Computed values

[r2SCAN with HSE06 band edges] tetragonal P4SiSnZn2 (I-4), V(P) center, in the growth that favours it most: formation energy with Fermi level at valence band top (charge +1) = 1.10 eV, formation energy with Fermi level at valence band top (charge 0) = 1.96 eV, formation energy with Fermi level at valence band top (charge -1) = 3.32 eV